First-principles data

With r²SCAN, we obtain for Co2OsSi (F-43m) a density of 11.83 g/cm^3, a formation energy ΔE_cp relative to the most competing phases of 128 meV per atom, an atomization energy per atom of 5.67 eV atom⁻¹ and a DOS at the Fermi level of 0.69 per eV per atom.
Calculations on NaTiH₄ (P4/mmm, no. 123) with r²SCAN yield a density of 2.32 g/cm^3, a formation energy ΔE_cp relative to the most competing phases of 103 meV per atom, an atomization energy per atom of 2.78 eV atom⁻¹ and a DOS at the Fermi level of 0.08 per eV per atom.
Calculations on Li₅SbO₅ (C2/m, no. 12) with GGA-PBE yield a density of 3.56 g/cm^3, a formation energy ΔE_cp relative to the most competing phases of -16 meV per atom and an atomization energy per atom of 4.26 eV atom⁻¹.
With r2SCAN+U, we obtain for BaCoO₂ (P3₁21, no. 152) a density of 5.63 g/cm^3 and a formation energy ΔE_cp relative to the most competing phases of -20 meV per atom.